When intermetallic Ni3Cu3Ga2 in Pmmm, No. 47 is calculated with DFT-PBEsol, the lowest optical phonon at the zone centre (negative if imaginary) is 137.6 cm⁻¹.